PBEsol+D3(BJ) gives InGa2N3 in #8 a ΔEf of -0.59 eV per atom.